First-principles data

Compound; Symmetry; Case; Theory; Remark; Result
In-Ga-Zn oxide (amorphous, 2:1:3 metal atomic ratio); -; "O atom (bonded to 2 In and 1 Zn; 3.33 Å from the defect) at interstitial H (charge -1; as a hydroxyl; nearest metals In at 2.5 Å, In at 2.5 Å, Zn at 2.9 Å, In at 2.9 Å and Zn at 3.0 Å)"; HSE06 on r²SCAN geometries; "such values missed their lab check; a learned potential made the glass; metals trap two of the electrons, and in HSE06 such forms are almost never as stable as charge +1; includes a lasting rearrangement of the glass"; ¹⁷O NMR quadrupolar coupling parameter C_Q 4.46 MHz
MgZnO2 (Pmc2₁) with Ge replacing 3.12% of the Zn atoms, a dopant density of 6.6×10²⁰ cm⁻³; -; chemically ordered alloy, neutral supercell dopants, host r2SCAN lattice constants, m site symmetry, SOC neglected; TASK on r²SCAN geometries; "not checked against measurements; another form is close in energy, and other methods may prefer it"; "relative conduction band velocity at EF assuming one electron per dopant (doped over undoped, with the dopant-array band-folding correction) 0.95; unfolded CB spectral weight at EF assuming 1 e⁻ per dopant 89 %; Ge character of the conduction band at the Fermi level corresponding to one electron per dopant 1.7 %; CB weight on replaced host atom (undoped, at EF for n = N_dopant) 1.1 %"
vapor-phase conversion of RuOF4 and SiCl4 into RuOClF3 and SiCl3F by exchange of ligands; -; -; ωB97X-D3(BJ); -; "change in entropy from reactants to products at 298 K and 1 bar 22.1 J/(mol K); zero-point energy difference (products minus reactants) 0.5 kJ/mol"
AlI3 adsorbed on Al/Co-terminated CoAl(110) precovered with 6.6 CO per nm²; -; 0.91 nm² cell; optB88-vdW//rev-vdW-DF2; "the same calculation in rev-vdW-DF2 missed its lab check on clean surfaces; an adsorbate has partly split; it may split as it lands; a ligand has nearly left the adsorbed molecule; it binds differently on the clean surface"; shift in adsorption energy vs. the clean surface (positive if weaker) 1.84 eV
reaction chd* → cyclo[CH2CHCHCHCHCH]* + H* on Si/Ti-terminated Ti5Si3(0001); -; chd: 1,3-cyclohexadiene; RPBE//rev-vdW-DF2; "not checked against measurements; the program warned about an electronic state"; ΔEr (each adsorbed species calculated separately) -0.81 eV
bare Ru(0001); -; one impact of a neutral 5 eV H atom, incident along the normal, on a line that passes 0.77 Å from Ru at the top and 1.30 Å from Ru 2.0 Å below the top, slab at 0 K, depths below the host's highest atom, negative above it; r²SCAN molecular dynamics; "one trajectory, not a mean; leaves out the loss to the electrons, which may be larger"; "nearest-neighbor distance dNN of the projectile at 11.6 fs 1.54 Å; nearest-neighbor distance dNN of the projectile at 15 fs 1.40 Å; nearest-neighbor distance dNN of the projectile at 18.4 fs 1.90 Å; nearest-neighbor distance dNN of the projectile at 24.1 fs 2.97 Å; nearest-neighbor distance dNN of the projectile at 28.1 fs 3.40 Å"
zirconium disilicide; Cmcm; substrate-free layer, 0.55 nm thick, parallel to the (001) plane, number of atomic layers: 3, T: 300 K, transport axis: [100]; RPBE on rescaled r²SCAN geometries; not checked against measurements; "ballistic Landauer conductance per width 5.12 G₀/nm; conductance per unit cross-section in the ballistic limit 0.717 ×10¹⁵ S/m²; ratio of ballistic conductance per cross-sectional area to that of the bulk 2.10; bulk-normalized conductivity (CRTA, same τ as bulk) 1.86"
fifth intermediate in the aqueous cleavage of the Si-N bond of Si(NH2)3-NH2 (a cluster model of silicon nitride) by H3PO4; -; "4 further explicit waters, etchant at 1 mol/L, associative path; at this point: adduct"; ωB97M-V/SMD//B3LYP-D4; -; "Si-N Wiberg bond order (bond to the leaving group) 0.48; net atomic charge of the silicon centre from intrinsic atomic orbitals 1.75 e; q_IAO(leaving N) -0.76 e"